Computed values

Formula & Space group & Theory & Result \\
\hline
L21 Ru₂MnGa & - & r2SCAN meta-GGA & log moment slope with log volume 1.37; hydrostatic bulk modulus 224 GPa \\
tetragonal LaNiGeSi₂ & I4mm & r2SCAN meta-GGA & reflectance (450 nm) 55 %; reflectance (550 nm) 57 %; reflectance (633 nm) 57 %; reflectance (650 nm) 57 % \\
TlAgSr2Br6 & R3 & r²SCAN+rVV10 & calculated least direct gap 3.89 eV; calculated band gap with spin-orbit coupling 3.42 eV \\
monoclinic SnTeSe₄ & P2/m & r²SCAN+rVV10 & interband ε2 (3 eV) 21; interband ε2 (5 eV) 6.8 \\
tetragonal Hf₂VAuN & P4/mmm & r2SCAN meta-GGA & reflectance (450 nm) 53 %; reflectance (550 nm) 49 %; reflectance (633 nm) 48 %; reflectance (650 nm) 49 % \\
orthorhombic Mg₆Rh₅Ir & Immm & r2SCAN meta-GGA & interband ε2 (0.5 eV) 42; interband ε2 (0.75 eV) 20; interband ε2 (1 eV) 10; interband ε2 (1.25 eV) 7.6; interband ε2 (1.5 eV) 7.9; interband ε2 (2 eV) 9.0 \\
orthorhombic Ca₂Au₃In & Fmmm & r2SCAN meta-GGA & volume 23.2 Å³/atom \\
rhombohedral Ca₂Pd₃Al & R-3m & r2SCAN meta-GGA & volume 18.9 Å³/atom \\
orthorhombic AcPtSn₂ & Cmcm & r2SCAN meta-GGA & mean Bader basin volume (Ac) 27.1 Å³; mean Bader basin volume (Pt) 26.7 Å³; mean Bader basin volume (Sn) 26.2 Å³ \\
triclinic CaCoO₃ & P-1 & r²SCAN+U & net moment 0.00 μB/atom \\
tetragonal Lu₂Mo₃O₁₂ & P-42₁m & HSE06 hybrid DFT & calculated least direct gap 5.02 eV; calculated band gap with spin-orbit coupling 4.95 eV \\
LiCu3TiSe4 & P-43m & r2SCAN meta-GGA & shear modulus 22.2 GPa; Young's modulus 57.9 GPa; Poisson ratio 0.30; density 5.01 g/cm³; hydrostatic bulk modulus 49.0 GPa; universal anisotropy index 0.07 \\
tetragonal Sc₃Os₂Al & P4/mmm & r2SCAN meta-GGA & reflectance (450 nm) 48 %; reflectance (550 nm) 47 %; reflectance (633 nm) 46 %; reflectance (650 nm) 46 % \\
monoclinic Ba₂SnP₂ & P2₁/c & r²SCAN+rVV10 & energy of formation -1.03 eV/atom \\
W2RhIr5 & Amm2 & r2SCAN meta-GGA & states at Fermi level with spin-orbit coupling 0.54 per eV per atom; cohesive energy with spin-orbit coupling 6.90 eV/atom \\
tetragonal Hf₃ZnAl₂ & P4/mmm & r2SCAN meta-GGA & volume 18.3 Å³/atom \\
tetragonal ordered LiGa₀.₅Al₀.₅S₂ & I-4 & r2SCAN meta-GGA & electron mass (in the ab plane) 0.47 m_e; electron mass (along c) 0.59 m_e \\
MgCrP4O12 & C2/c & r²SCAN+U & shear modulus 38.9 GPa; Young's modulus 97.9 GPa; Poisson ratio 0.26; density 2.99 g/cm³; hydrostatic bulk modulus 65.0 GPa; universal anisotropy index 0.87 \\
monoclinic KGeH₃ & P2₁/m & r2SCAN meta-GGA & electrons per atom (filled shells, K 3p) 6.0; band centre from the valence band top (filled shells, K 3p) -13.81 eV; electrons per atom (filled shells, Ge 4s) 1.5; band centre from the valence band top (filled shells, Ge 4s) -7.14 eV; electrons per atom (filled shells, Ge 4p) 2.8; band centre from the valence band top (filled shells, Ge 4p) -2.41 eV \\
orthorhombic NpBPO & Pmc2₁ & r2SCAN meta-GGA & electrons per atom (filled shells, Np 6d) 1.7; band centre from the Fermi level (filled shells, Np 6d) -3.42 eV; electrons per atom (filled shells, Np 5f) 4.2; band centre from the Fermi level (filled shells, Np 5f) -0.94 eV; electrons per atom (filled shells, B 2p) 1.8; band centre from the Fermi level (filled shells, B 2p) -5.62 eV \\
Ta2IrPd & P4/mmm & r2SCAN meta-GGA & bulk modulus 251 GPa \\
monoclinic Cs₂RbPaSe₄ & P2/m & r²SCAN+rVV10 & shear modulus 14.2 GPa; Young's modulus 36.2 GPa; Poisson ratio 0.27; density 5.05 g/cm³; hydrostatic bulk modulus 26.1 GPa; universal anisotropy index 0.74 \\
LaCrMoO6 & P-31c & HSE06 hybrid DFT & calculated band gap 2.68 eV \\
K2NpO2Br4 & C2/m & r²SCAN+rVV10 shifted to the HSE06 gap & refractive index at 589 nm (at 41° from c) 1.77; refractive index at 589 nm (at 41° from a) 1.87; refractive index at 589 nm (along b) 1.92 \\
triclinic Fe₂Pd₇Pt₂ & P-1 & r2SCAN meta-GGA & states at Fermi level with spin-orbit coupling 0.66 per eV per atom \\
monoclinic AgGeTe₃ & Cc & r²SCAN+rVV10 shifted to the HSE06 gap & refractive index at 589 nm (at 34° from c) 4.42; refractive index at 589 nm (along b) 4.03; refractive index at 589 nm (at 24° from a) 4.26 \\
monoclinic K₃Y₂HfS₆ & C2/m & r2SCAN meta-GGA & volume 24.5 Å³/atom \\
monoclinic BaWS₄ & P2₁/c & r²SCAN+rVV10 & gap slope with pressure -39.9 meV/GPa; calculated gap slope with log volume 1.12 eV; calculated least direct gap slope with log volume 1.12 eV; hydrostatic bulk modulus 28.0 GPa \\
monoclinic RbNiNpS₃ & P2₁/m & r²SCAN+rVV10 & volume 25.7 Å³/atom \\
Cu3AsS4 & I-42m & r2SCAN meta-GGA & reflectance (450 nm) 32 %; reflectance (550 nm) 30 %; reflectance (633 nm) 29 %; reflectance (650 nm) 29 % \\
Cs3Rb2AtO6 & C2/m & r²SCAN shifted to the HSE06 gap & refractive index at 589 nm (along a) 1.85; refractive index at 589 nm (along b) 1.87; refractive index at 589 nm (perpendicular to the ab plane) 1.89 \\
hexagonal Zr₄SnC₂Sb & P-6m2 & r2SCAN meta-GGA & bulk modulus 139 GPa \\